First-principles data

Formula  Symmetry  System  Theory  Remark  E_form [eV]
SnGe3Si2N8  Pm  neutral N-site vacancy (V_N) (site 4 of 8), 28-atom cell, μi = μi(pure element)  PBE  doubtful: it includes the strain energy of another functional's geometry  1.03
Ta2WC3  P21/m  neutral W-on-Ta antisite (site 2 of 2), 24-atom cell, from the pure elements  PW91  doubtful: it includes the strain energy of another functional's geometry  1.63
HfPtBi  I4mm  neutral Pt on the Bi site (Pt_Bi), 27-atom cell, μi = μi(pure element)  PET-OMat-S (machine-learned potential)  -  -0.93
MgZnSSe  P3m1  neutral Mg-site vacancy (V_Mg) (next to 1 S and 3 Se), 48-atom cell, μi = μi(pure element)  SevenNet-0+D3(BJ) (machine-learned potential)  -  4.20
half-Heusler MgCuSn  -  neutral Mg on the Sn site (Mg_Sn), 24-atom cell, μi = μi(pure element)  PET-OMAD-S (machine-learned potential)  -  0.89
CeCo2Si2  I4/mmm  neutral Si-site vacancy (V_Si), 25-atom cell, μi = μi(pure element)  r2SCAN  -  3.54
covellite copper monosulfide  P63/mmc  neutral S-site vacancy (V_S) (5-fold site), 36-atom cell, S-rich growth conditions  r2SCAN  -  3.03
ZrBeSi  Cmcm  neutral Si-site vacancy (V_Si), +0.75% biaxial strain in the (10-10) plane of the ordered structure, 24-atom supercell, referenced to the pure elements  LDA  -  3.95
ordered In0.75Al0.25N  P3m1  neutral In on the Al site (In_Al), 32-atom cell, μi = μi(pure element)  PBEsol  -  2.15
Cd4Se3S  Pm-3m  neutral Se-on-S antisite, 32-atom cell, from the pure elements  PET-OMAD-S (machine-learned potential)  -  0.03
wurtzite GaP  P63mc  neutral P vacancy, 36-atom cell, Ga-rich  PBEsol  -  2.62
SrMn2P2  P-3m1  neutral P vacancy, 30-atom cell, from the pure elements  PBEsol  -  4.18
WTiMo2Te8  Cm  neutral W self-interstitial (W_i), 24-atom cell, μi = μi(pure element)  rVV10  -  1.83
spinel cadmium chromium selenide  -  neutral Cr-site vacancy (V_Cr), 28-atom cell, μi = μi(pure element)  PET-OMat-S (machine-learned potential)  -  2.82
ordered HgS0.5Se0.5  P-4m2  neutral Se-site vacancy (V_Se), 32-atom cell, μi = μi(pure element)  SevenNet-0 (machine-learned potential)  -  1.17
NbSnSe4  P-3m1  neutral Se vacancy (next to 3 Sn), 24-atom cell, from the pure elements  PET-OMAD-S (machine-learned potential)  doubtful: it includes the strain energy of another functional's geometry  1.25
W2Mo2S3Te5  Pm  neutral Te on the S site (Te_S) (site 2 of 3), 24-atom cell, μi = μi(pure element)  rev-vdW-DF2  -  1.18
MgC4H4O4  C2  neutral O-site vacancy (V_O) (site 2 of 2), 26-atom cell, μi = μi(pure element)  r2SCAN  doubtful: it includes the strain energy of another functional's geometry  4.98
Sc3GaAl4N8  R-3m  neutral N-site vacancy (V_N) (next to 3 Al, 1 Ga and 2 Sc), 32-atom cell, μi = μi(pure element)  rev-vdW-DF2  doubtful: it includes the strain energy of another functional's geometry  3.78
Ba2TiPbO6  P4mm  neutral Ti self-interstitial (Ti_i), 30-atom cell, μi = μi(pure element)  r2SCAN+rVV10  doubtful: it includes the strain energy of another functional's geometry  -1.87
In2Ga2S3Se  P3m1  neutral Ga on the In site (Ga_In) (next to 1 In and 3 Se), referenced to the elemental phases, 32 atoms per supercell, biaxial ε∥ = +1.5% in (0001)  PBE+D4  doubtful: it includes the strain energy of another functional's geometry  -0.24
NbPtSSe3  P3m1  neutral Nb-site vacancy (V_Nb), 24-atom cell, μi = μi(pure element)  rev-vdW-DF2  doubtful: it includes the strain energy of another functional's geometry  3.41
HfZrGe2S2  P4mm  neutral Hf-site vacancy (V_Hf), 24-atom cell, μi = μi(pure element)  PET-MAD-S 1.6 (machine-learned potential)  -  3.48
Si2CGe  P-4m2  neutral Ge self-interstitial (Ge_i), 32-atom cell, μi = μi(pure element)  PBE  -  2.27